Calculated properties

Compound, System, lab value, Method, Remark, Result
cubic ZrN(100)/cubic Li3Sb(100) junction, -, -, r2SCAN+rVV10, this method failed a lab check: work of separation, work of separation 1.29 J/m²
"junction between β-Al1.25In0.25Ga0.5O3 and β-AlxIn1−xGaO3 (x = 0.75), (010) orientation, at the in-plane lattice constant of β-AlIn0.25Ga0.75O3", -, -, a dielectric-dependent hybrid + SOC, -, electron barrier from the first layer into the second -0.244 eV; theoretical first layer's gap 5.976 eV; theoretical second layer's gap 5.578 eV
a-HfSiO4 with a Ga3Hf metal gate, -, -, r2SCAN with HSE06 band edges, a learned potential made the glass; doubtful, hole barrier 4.653 eV
tetragonal Zr2Ni(211)/hexagonal YSi2(11-20) junction, -, -, r2SCAN+rVV10, -, work of separation 3.32 J/m²; shortest distance across 2.24 Å; contact potential 0.31 eV
crystalline HfWC2 on amorphous Al2O3 with 7 O/nm² between them, -, -, r2SCAN with HSE06 band edges, a learned potential made the glass; doubtful, hole barrier 3.712 eV
I4/mmm Bi2O2Se(103) on R-3 Ba2BiSbO6(11-20), -, -, r2SCAN+rVV10 with HSE06 band edges, -, valence offset (film less substrate) 0.51 eV
a-HfO2 with a BeHf metal gate, -, -, r2SCAN, a learned potential made the glass, work function of the parted electrode 3.734 eV; unrelaxed work of separation 3.830 J/m²
orthorhombic CaZrO3(100)/cubic Rh(100) junction, -, -, r2SCAN+rVV10, this method missed its lab check, static permittivity of the film's bulk crystal along the normal 28.4; electronic permittivity of the film's bulk crystal along the normal 4.32
Sr-ended orthorhombic perovskite-structured SrHfO3(010)/NiAl(110) interface, -, -, r2SCAN+rVV10, -, spacing 2.68 Å
orthorhombic AlInN2(100) [wurtzite (11-20)]/hexagonal WSe2(0001) junction, -, -, r2SCAN+rVV10, -, work of separation 0.44 J/m²; shortest distance across 3.05 Å; interface dipole 0.26 eV
X1 oxyorthosilicate-structured La2SiO5(−101)/Pt(001) interface, -, -, r2SCAN+rVV10, -, spacing 1.88 Å
interfacial Ge_Si in the C49-TiSi2(010)/Si(001) contact, 2D concentration of 1.69×10¹⁴ atoms per cm², -, r2SCAN, the contact is strongly strained; an idealized interface; this method failed its lab check, "energy relative to the main interface site (in place of Si, in the interior of C49-TiSi2) 0.49 eV"
Ni4B3 on β-Ga2O3(001), -, -, r2SCAN, -, interface energy 1.53 J/m²
B-type pentoxide-structured Nb2O5(100)/Ta(110) interface, -, -, r2SCAN+rVV10, this method failed its lab check, work of separation 3.77 J/m²; work of adhesion (at most twice the metal's surface energy) 3.77 J/m²; contact angle 71 degrees
orthorhombic Ni2Si(001)/tetragonal CuPN2(110), -, -, r2SCAN+rVV10 with HSE06 band edges, this method failed a lab check: a barrier's change between two metals on one substrate, electron barrier 2.07 eV; hole barrier 1.22 eV
a-HfO2 with an Ir3Hf metal gate, -, -, r2SCAN, a learned potential made the glass, work function of the parted electrode 4.110 eV; unrelaxed work of separation 2.870 J/m²
cubic CdS(110)/tetragonal CuInSe2(110) stack, -, "the interface of CdS with CuInSe2 (chalcopyrite): conduction band offset = 0.7 eV (in size, single crystal, (011) face, 298 K, CdS deposited at room temperature, non-reactive interface, photoelectron spectroscopy)", HSE06, this method missed its lab check, conduction offset (film less substrate) 0.15 eV
Cmc21 Zn2PN3(100) on Pnma GdGaO3(110), -, -, r2SCAN+rVV10, -, work of separation 1.66 J/m²; shortest distance across 1.99 Å; interface dipole 0.67 eV
P-3m1 TiTe2(0001) on P-3m1 MgBe2N2(0001), -, -, r2SCAN+rVV10, -, shortest distance across 3.13 Å; interface dipole 0.51 eV
hexagonal NiSb(10-10)/monoclinic YNbO4(010) junction, -, -, r2SCAN+rVV10, -, shortest distance across 3.12 Å; interface dipole -0.14 eV
amorphous BeTiO3 on GaN, -, -, dielectric-dependent PBE0, a learned potential made the glass, theoretical insulator gap 5.200 eV
cubic ZrMo2(110)/orthorhombic Ba2ZnBi2(011) junction, -, -, r2SCAN+rVV10, -, shortest distance across 2.66 Å; interface dipole 0.76 eV
wurtzite-structured AlN(11−20)/RuAl(110) interface, -, -, r2SCAN+rVV10, -, spacing 1.98 Å
OsB2 contact to 4H-SiC(0001), -, -, r2SCAN, -, interface energy 1.77 J/m²